At the DFT (r2SCAN) level, the antiphase domain boundary on (110) in AlN in #216 (after shear displacement parallel to the boundary plane, starting from the ideal structure) (remark: not checked against measurements) shows a planar fault energy of 6444 mJ/m².
At the LDA on r²SCAN geometries level, the embedded four-layer slab with cubic stacking on (0001) in Mg in #194 (for the pair of bounding faces) (remark: not checked against measurements) shows a planar fault energy of 82.8 mJ/m².